r²SCAN+U predicts that CaCdF8U [I-4m2] has a magnetisation of 0.14 T.
r2SCAN gives Ga4MgYb [P-6m2] a field gradient Vzz (Mg) of -0.39 ×10²¹ V/m², a field gradient's asymmetry (Mg) of 0.00, a quadrupole coupling size (Mg) of 1.87 MHz and a highest NQR line (Mg) of 0.560 MHz.
r²SCAN+rVV10 gives La2PbSb [Cmcm] a band centre from the Fermi level (filled shells, Pb 6p) of -1.75 eV, an electrons per atom (filled shells, Sb 5s) of 1.5, a band centre from the Fermi level (filled shells, Sb 5s) of -8.80 eV, an electrons per atom (filled shells, Sb 5p) of 3.7 and a band centre from the Fermi level (filled shells, Sb 5p) of -2.01 eV.
r2SCAN gives SrYZn4 [P6/mmm] a states at the Fermi level per eV per atom of its element (Sr 4d) of 0.68, a states at the Fermi level per eV per atom of its element (Y 4d) of 0.98 and a states at the Fermi level per eV per atom of its element (Zn 3d) of 0.006.
r²SCAN+rVV10 predicts that C6H6Br2Cl2CuN4 [C2/c] has a formation energy of -0.2 eV per atom.
r²SCAN + SOC predicts that C11H9N5S [P-1] has a valence spin splitting of 0.00 meV, a valence spin splitting coefficient α of 0.00 eV Å, a conduction spin splitting of 0.00 meV and a conduction spin splitting coefficient α of 0.00 eV Å.
r²SCAN+U predicts that AcBaCrO4 [I4mm] has a volume of 15 Å³ per atom.
r²SCAN+rVV10 predicts that AsHgP [Cm] has a resistivity times mean free path along worst axis of 75.7 ×10⁻¹⁶ Ω m².
r2SCAN gives Pd3Y2 [Immm] a nearest neighbours (Pd–Pd) of 2.69 Å and a nearest neighbours (Y–Pd) of 2.89 Å.
r²SCAN+rVV10 gives AgBr4CaLi [Imma] an electrons per atom (filled shells, Ag 4d) of 9.9, a band centre from the valence band top (filled shells, Ag 4d) of -1.77 eV, an electrons per atom (filled shells, Br 4p) of 5.7 and a band centre from the valence band top (filled shells, Br 4p) of -1.94 eV.
r²SCAN+rVV10 gives HgLiNaTe2 [C2/m] an energy above hull of 40 meV/atom, a cohesive energy of 2.42 eV/atom, a density of 5.50 g/cm³ and a formation energy with spin-orbit coupling of -0.728 eV/atom.
r²SCAN+U predicts that O5PW [Pna21] has a net magnetic moment of 0.1 μB per atom.
HSE06 predicts that half-Heusler HfCoSb [F-43m] has a calculated band gap of 1.5 eV.
r²SCAN+rVV10 gives MnTaTe4 [P-3m1] a volume of 27 Å³ per atom.
r2SCAN gives Ba2Zn5Sn [Cmcm] an electrons per atom (filled shells, Ba 5p) of 6.0, a band centre from the Fermi level (filled shells, Ba 5p) of -13.50 eV, an electrons per atom (filled shells, Zn 3d) of 10, a band centre from the Fermi level (filled shells, Zn 3d) of -7.30 eV, an electrons per atom (filled shells, Sn 5s) of 1.7 and a band centre from the Fermi level (filled shells, Sn 5s) of -6.92 eV.
HSE06 predicts that Pb2S6ScU [P21/c] has a calculated band gap of 1.9 eV.